{"compound": "tetragonal Zr₄Ti₄Cu₃Ag", "space_group": "I4mm", "method": "EAM (force field)", "remark": "doubtful: it relaxed to a cell whose proportions differ from the given one's by over 8%", "θ_D^el [K]": 274.5}
{"compound": "monoclinic BaSrCuAsO", "space_group": "Pm", "method": "HSE06", "θ_D^el [K]": 284.3}
{"compound": "tetragonal Pd₈In", "space_group": "I4/mmm", "method": "PBEsol", "θ_D^el [K]": 293.3}
{"compound": "orthorhombic Ta₃MoSi₂", "space_group": "Fmm2", "method": "PBEsol", "θ_D^el [K]": 402.2}